According to RPA@r2SCAN, NaAgF2 in P63/mmc has an energy of formation of -2.00 eV/atom.
According to TM, Pb2MgSSe2 in Imm2 (-0.75% uniaxial strain along [100]) has a volume of 25.0 Å³/atom.
At the DFT-PBEsol level, AgAl2CuO4 in P-3m1 ((2,2) superlattice) shows a mean electronic relative permittivity of 5.813, a mean lattice thermal conductivity at 300 K of 36.71 W/(m K), a lattice thermal conductivity across the c axis at 300 K of 42.51 W/(m K), a lattice thermal conductivity along the c axis at 300 K of 25.09 W/(m K), a mean lattice thermal conductivity at 300 K with a single isotope of each element of 37.15 W/(m K) and a long-wavelength refractive index (mean over directions) of 2.411.
At the DFT-HSE06 level, BeCd4Se3Te2 in Imm2 (under 1 GPa) shows a volume of 28.1 Å³/atom.
According to DFT-HSE06, CsH2PdRb in R3m has a lattice constant a of 5.408 Å, a lattice constant c of 18.66 Å, a density of 3.445 g/cm³ and a mean distance to the nearest neighbour of 2.204 Å.
At the DFT (LDA) level, Rh2Sb in Fm-3m shows a density of states within about 0.2 eV of the Fermi level of 0.398 states/eV per atom and a mean Fermi velocity of 7.317 10⁵ m/s.
At the BLYP level, CdMgPbSnTe4 in P2/m (remark: doubtful: it includes the strain energy of another functional's geometry) shows an energy of formation of -0.41 eV/atom.
According to OFR2, CuNi7 in Fm-3m (same cell size and shape as Ni7Ag) has a calculated band gap of 0.00 eV.
According to DFT-HSE06, MgZnPb2As4 in I-4 (+1.2% uniaxial strain along [100]) has a volume of 28.0 Å³/atom.
At the DFT-PBEsol level, Cd3HgS6Zn2 in P3m1 shows a mean electron mass of 0.10 m_e.
According to DFT-HSE06, Ta5Al in Cmmm (remark: doubtful: it includes the strain energy of another functional's geometry) has an energy of formation of -0.11 eV/atom.
According to DD-RSH-CAM, AlB2N3 in P3m1 has a calculated smallest direct gap of 6.684 eV.
According to r2SCAN+SOC, Ge2NbTa2Zr in P4mm has an energy of formation of -0.53 eV/atom.
According to TASK, K2S3SeSiSr in P1 has a mean electron mass of 0.74 m_e.
At the DFT-r2SCAN level, Mg3O5Sr2 in Immm shows a lowest optical phonon at the zone centre (negative if imaginary) of -89.72 cm⁻¹, a mean electronic relative permittivity of 3.432 and a long-wavelength refractive index (mean over directions) of 1.853.
At the DFT (LDA) level, ordered Zr1.5Ti1.5Te2 in Amm2 shows a volume of 22.6 Å³/atom.
According to DFT-PBEsol, Tl2MgSiS4 in I-42m has a lowest optical phonon at the zone centre (negative if imaginary) of 12.08 cm⁻¹.
According to DFT-r2SCAN, BaSr2Ca3Si2Cl4 in C2 has a hole mass (harmonic mean over directions) of 0.413 m_e, a highest zone-centre vibration of the computed cell of 291.2 cm⁻¹ and an energy of mixing from Ba2SrSiCl2 and SrCa2SiCl2 in the Immm structure of 9.281 meV/atom.
According to DFT-PBEsol, MoSi2-type PdTi2 in I4/mmm ((100) plane strained biaxially by -3%) has a density of states within about 0.2 eV of the Fermi level of 0.726 states/eV per atom, a mean Fermi velocity of 3.712 10⁵ m/s, an energy relative to the unstrained cell of 20.66 meV/atom and a mean in-plane stress, positive in tension of -6.638 GPa.
At the MACE-MPA-0 (machine-learned potential) level, Ag2MgSr in R-3m shows an elastic constant C44 of 14.08 GPa, a Poisson's ratio (Hill average) of 0.259, a longitudinal speed of sound in a polycrystal of 3.192 km/s, a transverse speed of sound in a polycrystal of 1.820 km/s and an elastic Debye temperature of 200.9 K.
At the DFT-r2SCAN level, HfTiNbGa in Cmm2 shows a density of states within about 0.4 eV of the Fermi level of 1.000 states/eV per atom.
According to DFT-PBEsol, CsPZn in P63/mmc has an elastic constant C13 of 9.87 GPa, an elastic constant C33 of 64.94 GPa, an elastic constant C44 of 16.88 GPa, a Poisson's ratio (Hill average) of 0.224, a longitudinal speed of sound in a polycrystal of 3.990 km/s and a transverse speed of sound in a polycrystal of 2.380 km/s.
According to DFT (LDA), ordered MgSn0.5Ge0.5P2 in I-4 has an energy of formation of -0.30 eV/atom.
According to DFT-HSE06, Ba2MnO6Ta in Fm-3m (remark: not the ground state) has a largest spin moment on one atom of 3.927 μB.